Calculated properties

| Crystal | Case | Functional | Remark | Result |
|---|---|---|---|---|
| a free-standing (111) film of 5 cation layers cut from polar orthorhombic (Pca21) HfO2 | polar axis c, with 4 × (O replaced by NH) on each face per 45 Å² cell | r2SCAN+rVV10 | not checked against measurements; sensitive to the arrangement of H; the k-mesh can miss a band edge | ionisation energy of the positively polarised face 3.03 eV; ionization energy of the negative polar surface 4.65 eV; electron affinity χ of the positively poled surface 1.03 eV; electron affinity of the negative polar surface 2.65 eV; calculated energy gap (counting any surface states) 2.00 eV |
| free-standing (101) slab of tetragonal (P42/nmc) ZrO₂ with 3 cation layers | lattice allowed to relax in the film plane, areas evaluated as cut, nothing adsorbed, axes of the 3.6 × 3.6 × 5.2 Å cell | one-shot HSE06 on r2SCAN+rVV10 orbitals and geometries | not checked against measurements; the film left that phase as it relaxed, and what it became depends on the search; the k-mesh can miss a band edge | two-surface average ionization energy (IE) 8.33 eV; mean electron affinity of the two faces 2.77 eV; calculated energy gap (counting any surface states) 5.57 eV |
| free-standing (100) slab of tetragonal (P42/nmc) Hf₀.₅Zr₀.₅O₂ with 8 cation layers | orientation given in the axes of a 3.6 × 3.6 × 5.2 Å cell, Hf planes alternating with Zr planes, 5 H₂O per surface, in-plane cell area 37 Å² | r2SCAN+rVV10 | not checked against measurements; some molecules are loosely bound and turn easily; sensitive to the arrangement of H; the k-mesh can miss a band edge | IP (surface with the higher vacuum level) 6.13 eV; surface ionization potential on the side where the vacuum level lies lower 5.46 eV; χ (face with higher E_vac) 1.44 eV; electron affinity E_ea of the termination with the lower vacuum energy 0.77 eV; calculated energy gap (counting any surface states) 4.69 eV |
| free-standing brookite TiO₂ nanosheet with (100) faces and 2 cation layers | pristine surface, indexed using lattice parameters 9.2, 5.4 and 5.1 Å | HSE06 on r2SCAN+rVV10 geometries | not checked against measurements; the film left that phase as it relaxed, and what it became depends on the search; the k-mesh can miss a band edge | two-surface average ionization energy (IE) 9.44 eV; mean electron affinity of the two faces 4.26 eV; calculated energy gap (counting any surface states) 5.18 eV |
| 3-cation-layer CeO₂(111) slab (fluorite, Fm-3m) in vacuum | no adsorbates | one-shot HSE06 on r2SCAN+rVV10 orbitals and geometries | this method missed its lab check; the k-mesh can miss a band edge | ionisation energy from the bulk band edge (mean of both faces) 7.20 eV |
| a free-standing (110) film of 10 cation layers cut from zinc blende (F-43m) AlN | indexed on a 4.4 × 4.4 × 4.4 Å cell, bare | HSE06 on r2SCAN+rVV10 geometries | this method missed its lab check; the k-mesh can miss a band edge | ionisation energy from the bulk band edge (mean of both faces) 6.88 eV |